Computed values

P4/nmm LaCuOS(001)/Pnma Sr2Sn(001) interface by r2SCAN+rVV10 with HSE06 band edges -> valence offset (film less substrate) -0.883 eV, conduction offset (film less substrate) 1.45 eV
Fm-3m Ag(111) deposited on Pnma SrZnO2(001) by r2SCAN+rVV10 -> shortest distance across 2.27 Å, interface dipole 0.954 eV
W(110)/single-layer ZrS2 contact by r2SCAN+rVV10 with HSE06 band edges (remark: the sheet didn't stay whole; this method failed a lab check: a barrier's change between two contacts, against spectra) -> electron barrier 0.571 eV, hole barrier 1.42 eV
Fm-3m Al(110) deposited on P63/mmc InSe(0001) by r2SCAN+rVV10 (remark: this method failed a lab check: work of separation) -> work of separation 0.326 J/m²
Cmce CoGe2(201) deposited on Pnma NiSi(001) by r2SCAN+rVV10 -> work of separation 2.48 J/m², shortest distance across 2.32 Å, contact potential 0.249 eV
PdBi2/single-layer MoSi2N4 contact by r2SCAN+rVV10 -> unrelaxed work of separation 0.308 J/m², spacing 3.62 Å, work function of the contact 3.85 eV, change of vacuum level on adding the sheet -0.205 eV
Fm-3m Pt(111) deposited on Pna21 LiB3O5(100) by r2SCAN+rVV10 -> shortest distance across 2.11 Å, interface dipole 1.77 eV
InAs0.875Sb0.125/Zn0.6875Mg0.3125Te heterojunction, strained to InAs (110) by HSE06+SOC -> hole barrier from the first layer into the second 0.450 eV, theoretical first layer's gap 0.151 eV, theoretical second layer's gap 2.21 eV
a-HfO2 with an AuSi metal gate by DFT-r2SCAN (remark: a learned potential made the glass) -> work function of the parted electrode 4.83 eV, unrelaxed work of separation 1.77 J/m²
HfN on Si(001) by DFT-r2SCAN -> interface energy 1.31 J/m²
Fm-3m Al(110) contact on R-3m RbSmO2(10-14), lattice match 3 by r2SCAN+rVV10 with HSE06 band edges (remark: this method failed a lab check: a barrier's change between two metals on one substrate; 4f levels left out) -> electron barrier 0.972 eV, hole barrier 3.91 eV
R-3 CaSnO3(01-12)/I4/mmm Cs2HgO2(101) interface by r2SCAN+rVV10 with HSE06 band edges -> valence offset (film less substrate) -0.812 eV, conduction offset (film less substrate) 0.583 eV
Ti5Si3/CdZnTe2(110) by r2SCAN with HSE06 band edges (remark: this method failed a lab check: a barrier's change between two contacts on one III–V crystal; this method failed a lab check: a barrier's change between two nitrides or other such compounds on Si or Ge) -> electron barrier 0.530 eV, hole barrier 0.946 eV
vertical BiTeI/MoSe2 heterostructure of monolayers by r2SCAN+rVV10 -> binding energy 13.3 meV/Å², spacing 3.62 Å, interface dipole -0.0143 eV
Fm-3m CeO2(111) on R-3m YOF(0001) by r2SCAN+rVV10 with HSE06 band edges -> valence offset (film less substrate) -0.365 eV, conduction offset (film less substrate) -3.55 eV
stack of two TaS2Cl2 monolayers by r2SCAN+rVV10 (remark: this method failed a lab check: work of separation) -> work of separation 0.234 J/m²
amorphous SiO2/HfO2 with a mixed-oxide dipole layer (50% Na, 50% V) by DFT-r2SCAN (remark: a learned potential made the glass) -> threshold shift -1.17 V, added thickness 2.62 Å, energy per cation from its crystalline oxide -0.972 eV
P-3m1 TiTe2(0001) deposited on P63/m Sr3GaN3(0001) by r2SCAN+rVV10 -> shortest distance across 3.34 Å, interface dipole 1.60 eV
Fm-3m KCl(100)/Fm-3m CsH(100) interface by r2SCAN+rVV10 with HSE06 band edges -> valence offset (film less substrate) -2.34 eV, conduction offset (film less substrate) 1.03 eV
I4/mmm In(101) deposited on Fd-3m LaMg2(110) by r2SCAN+rVV10 -> work of separation 2.04 J/m², shortest distance across 2.94 Å, contact potential 0.790 eV
Fm-3m Al(100) on Pa-3 PdSb2(100) by r2SCAN+rVV10 -> work of separation 1.45 J/m², shortest distance across 2.56 Å, contact potential -0.127 eV
I4/mmm Rb2HgO2(001)/P42/mnm SnO2(110) interface, lattice match 2 by r2SCAN+rVV10 with HSE06 band edges -> valence offset (film less substrate) 2.54 eV, conduction offset (film less substrate) 3.08 eV
AlAs0.5625P0.4375/GaAs0.5625P0.4375 on GaAs0.5625P0.4375(001) by HSE06+SOC -> electron barrier from the first layer into the second 0.486 eV, hole barrier from the first layer into the second -0.575 eV, theoretical first layer's gap 2.01 eV, theoretical second layer's gap 1.92 eV
Y3Co (Pnma) by DFT-r2SCAN -> density 5.12 g/cm³, energy above competing phases 28 meV/atom, cohesive energy 4.30 eV/atom, states at Fermi level 0.98 per eV per atom